Computed values

Compound; Functional; Remark; log10 of the desorption rate constant in s⁻¹ at 200 °C; log10 of the desorption rate constant in s⁻¹ at 300 °C; log10 of the desorption rate constant in s⁻¹ at 400 °C
Mo(CH2CHCH2)Cp(CO)2 adsorbed on Mo(111); detailed balance with unit sticking on r²SCAN+rVV10//rev-vdW-DF2; "the same calculation in rev-vdW-DF2 missed its lab check on binding energies; some starts fell apart, so it may be short-lived"; -29.0; -20.4; -14.3